1. clean (10-10) surface of wurtzite ZnO, surface Zn atom (bonded to 3 O, and to Cl of the adsorbate; level with the adsorbate-free surface's top heavy atom) beside reacted SiMe3Cl (split into C3H9Si (on O) and Cl (on Zn)), coverage 0.75 per nm²: r2SCAN ΔSCF on r2SCAN+rVV10 geometries (remark: its lab check passed, but had no case like this; other products may be lower) Zn 2p3/2 binding energy shift relative to the substrate peak 0.30 eV, initial-state component of the Zn 2p3/2 binding energy shift with respect to the substrate line 0.19 eV, Zn 2p3/2 XPS shift due to final-state effects, measured from the substrate's own peak 0.11 eV